Computed values

the reaction Ru(cymene)(tmm)* → Ru(cyclo[C(C(CH3)2)CHCHC(CH3)CHCH])(tmm)* + H* on Ru(0001) (cymene: p-cymene, tmm: trimethylenemethane) was studied in RPBE//rev-vdW-DF2 (remark: the reactant is unbound in this method, so this means little), where its transition-state energy relative to the adsorbed reactant equals 0.38 eV.

Within HSE06 on r2SCAN geometries, an O atom (bonded to 3 In; 3.37 Å from the defect) at an O vacancy holding two H (charge +2; as one H on metal and a hydroxyl; the missing O was bonded to 2 In and 1 Ga; nearest metals Ga at 1.9 Å, In at 2.3 Å, In at 2.3 Å, Ga at 3.6 Å and In at 3.7 Å) in amorphous In-Ga oxide (In:Ga = 1:1) (remark: such values missed their lab check; a learned potential made the glass) is found to have a C_Q (e²qQ/h) of ¹⁷O of 5.78 MHz.

Within DFT-r2SCAN, aluminum diboride (AlB₂) (P6/mmm, no. 191) (after r2SCAN structural relaxation) is found to have a ρλ along the a axis at constant λ of 11.2 ×10⁻¹⁶ Ω m², a ρλ along the c axis at constant λ of 6.73 ×10⁻¹⁶ Ω m² and a ρλ product (constant mean free path, from the direction-averaged conductivity) of 9.15 ×10⁻¹⁶ Ω m².

Within ωB97M-V/SMD//B3LYP-D4, the aqueous cleavage of the In-N bond of [In(OH)3-NH2]⁻ (a cluster model of InN in an alkali) by acid hydrolysis with H3O⁺ (reactants plus 3 explicit H2O, etchant conc. 1 M, hydrolysis route) (remark: this method missed its lab check; the metal has fewer neighbors than in many solids, so may react far more easily than its film; the metal may hold too few waters; ωB97M-V's barriers on metals are below measured ones) is found to have a Gibbs free energy barrier at 25 °C (largest rise from the reactants or any preceding minimum) of 45.0 kJ/mol and a log10 k (Eyring, per bond, k in s⁻¹, 25 °C, 1 M etchant) of 4.9.

Within LAK on r2SCAN geometries, an O atom (bonded to 1 In, 1 Ga and 1 Zn; to 1 In, 1 Ga and 2 Zn without the defect; 1.80 Å from the defect) at interstitial H (charge +1; as a hydroxyl; nearest metals In at 2.6 Å, In at 2.7 Å, In at 2.7 Å, Zn at 2.9 Å and Ga at 3.0 Å) in amorphous mixed oxide of indium, gallium and zinc in the atomic proportions 3:1:2 (remark: such values missed their lab check; a learned potential made the glass; the structure isn't a minimum in HSE06) is found to have a C_Q (e²qQ/h) of ¹⁷O of 3.77 MHz.

Al_Si at the (111) extrinsic stacking fault in silicon (Si) (Fd3̄m, no. 227) (charge state 0, with its electron or hole retained, as under heavy doping) was studied in r2SCAN (VASP) (remark: not checked against measurements), where its segregation energy at the site closest to the fault plane (negative = bound) equals -0.084 eV and its ΔE_seg (most favorable site near the fault, negative = segregation favored) equals -0.087 eV.

A C atom (bonded to H, 2 C and Mg; C-C 1.42 Å, C-Mg 2.34 Å; one of 5 alike) of intact adsorbed MgCp2 on amorphous InGaZnO4 with 6.9 OH per nm² (coverage 0.86 per nm²) was studied in PBEsol ΔSCF on r2SCAN+rVV10 geometries (remark: not checked against measurements; one small patch, and a learned potential made the glass; the surface is metastable, as it has a lower form; partly dissociated, with a bond stretched by over 18%; a bond of the surface opens), where its C 1s core-level shift (CLS) referenced to the C atom with H, 2 C and Mg neighbors in an isolated MgCp2 molecule equals -1.48 eV.

the gas-phase reaction [BeMe2]2 → 2 BeMe2 was studied in a collision-limit estimate on ωB97M-V//PBE0-D3(BJ) (remark: not checked against measurements), where its maximum possible log10 k∞ at 200 °C, k∞ in s⁻¹ equals 10.6, its maximum possible log10 k∞ at 300 °C, k∞ in s⁻¹ equals 11.8 and its maximum possible log10 k∞ at 400 °C, k∞ in s⁻¹ equals 12.7.

Within r2SCAN ΔSCF on r2SCAN+rVV10 geometries, a Si atom (in C6H15NSi; bonded to H and N, and to 2 Ru and Al of the surface) of reacted SiH3(NiPr2) (split into C6H15NSi (on Al and Ru) and 2 × H (on Ru)) on clean RuAl(110) (coverage = 1.00/nm2) (remark: not checked against measurements; other products may be lower) is found to have a ΔBE(Si 2p3/2) vs. Si bonded to 3 H and N in SiH₃(NiPr₂)(g) (adsorbate-free surface work function added) of -1.90 eV, an initial-state part of the Si 2p3/2 shift (relative to Si bonded to 3 H and N in gaseous SiH3(NiPr2), after adding the adsorbate-free surface's work function) of 1.19 eV and a final-state (screening) part of the Si 2p3/2 shift (relative to Si bonded to 3 H and N in gaseous SiH3(NiPr2), after adding the adsorbate-free surface's work function) of -3.09 eV.

Within transition-state theory on HSE06-D3(BJ)//r2SCAN+rVV10, the reaction GeH2* → Ge* + H2(g) (elimination from an adsorbed fragment; the group's H leaves with one of its own H atoms) bridging neighbouring atoms of two dimers in one row (Ge and Ge) on otherwise adsorbate-free Si(001)-(2×1) capped by one monolayer of Ge (cell cross-section 2.36 nm² parallel to the surface) (remark: not checked against measurements; other bonds change too; the surface rearranged as it relaxed) is found to have a log10 of the rate constant in s⁻¹ at 400 °C of 5.0, a log10 of the rate constant in s⁻¹ at 600 °C of 7.0, a log10 of the rate constant in s⁻¹ at 800 °C of 8.2 and a log10 of the rate constant in s⁻¹ at 1000 °C of 9.0.

Within LC-ωPBE-D3(BJ)/SMD//B3LYP-D4, the aqueous-phase water attack that breaks the Si-N bond of the Si oxynitride model cluster Si(OSiH₃)₃-NHSiH₃ (associative pathway in pure water, 3 extra explicit H2O) (remark: this method missed its lab check; in ωB97M-V/SMD it lies below a neighboring minimum, so is no barrier from that side) is found to have a Gibbs free energy of TS3 (H transfer) relative to the separated reactants at 25 °C of 73.9 kJ/mol.

Within HSE06 (relaxed in HSE06), oxygen interstitial defect in a-In-Zn-O, In/Zn = 1/3 (at a site where it rests at charge 0 as a peroxide ion, with O bonded to Zn at 2.06 Å, Zn at 2.06 Å, In at 2.40 Å, and O bonded to Zn at 1.96 Å, Zn at 2.16 Å, Zn at 2.24 Å) (remark: a learned potential made the glass; not checked against measurements, and a related check on crystals missed; one site in one model; includes a lasting rearrangement of the glass; a lower form of another sort isn't counted) is found to have a defect correlation energy U_eff of -1.81 eV.